Computed values

We ran r2SCAN on the (001) surface of Zr6NO2 (space group Pnnm) (9.7 Å film) and found that its work function is 2.94 eV.
We ran TASK on the neutral indium vacancy (next to 1 Ga and 3 S) in In2GaSe2S (space group P3m1) (36-atom cell) (remark: doubtful: the moment doesn't fit the electron count, so bands are partly filled on this k-mesh) and found that its cell spin magnetic moment is 0.875 Bohr magnetons and its largest local spin magnetic moment μ_spin is 0.075 Bohr magnetons.
We ran PET-MAD-S 1.6 (machine-learned potential) on the (010) Ga4N3As surface (space group Cm) (5.0 Å film) and found that its γ_surf is 0.89 J m⁻².
We ran PBEsol on hafnium on the titanium site (14-fold site) in Ti3Co4Zn (space group R-3m) (1 in 12) and found that its D(E) averaged from about 0.4 eV below to about 0.4 eV above EF is 0.746 states/eV per atom, its near-EF spin polarization is 22.35 %, its cell spin magnetic moment is 6.752 Bohr magnetons and its largest local spin magnetic moment μ_spin is 0.610 Bohr magnetons.
We ran N12 on the (100) LaMn2SiN surface (space group Cmcm) (7.6 Å film) (remark: not the ground state) and found that its net spin moment is 0.61 μB/atom.
We ran SevenNet-l3i5 (machine-learned potential) on indium on the magnesium site in MgSc2Au4Al (space group R-3m) (1 in 4) and found that its substitution energy E_sub is 0.42 eV.
When F substituting for O in rutile VO2 (space group P42/mnm) (1 in 16) is calculated with r2SCAN (remark: doubtful), the substitution energy E_sub is -1.51 eV.
We ran PET-MAD-S 1.6 (machine-learned potential) on the (100) Nb4VGe3 surface (space group I4/mcm) (10.0 Å film) and found that its γ_surf is 2.54 J m⁻².
We ran LDA on the (010) Ca5ZnO6 surface (space group C2/m) (5.0 Å film) and found that its ionization energy is 3.30 eV.
We ran DSH on BiBO3 (space group P2_1/c) and found that its computed largest gap near EF is 5.384 eV and its computed E_LUMO − E_HOMO is 5.384 eV.
When sulfur on the arsenic site (site 2 of 5) in Ga2Al4As5Sb (space group Cm) (1 in 15) is calculated with PBEsol (remark: doubtful), the substitution energy E_sub is -0.06 eV.
When a sheet of ordered GaSe0.75S0.25 (space group Pmc2_1) (1 layer) is calculated with HSE06+D3 (remark: doubtful), the ionization energy is 6.47 eV.